Simulation summary

Q: What does a mean-field microkinetic model on rev-vdW-DF2 (worse than guessing on published processes) give for thermal ALD of Ru on Ru(10-15) using Ru(p-cymene)(CHD) and N2H4 (doses: 10 Pa for 2 s then 100 Pa for 10 s, with 5 s purges, chd: 1,3-cyclohexadiene, cymene: p-cymene) (remark: this model missed its lab check; every site acts as a step edge in the model; the precursor already loosens a ligand as it lands; the model has no sink for the precursor's carbon, so any that stays limits growth; no growth of Ru, with solid C favoured; that may be false, as this functional puts deposition too far uphill)?
A: The net Ru growth per cycle at 100 °C is 0.00 atoms/nm² and the net Ru growth per cycle at 200 °C is 0.00 atoms/nm².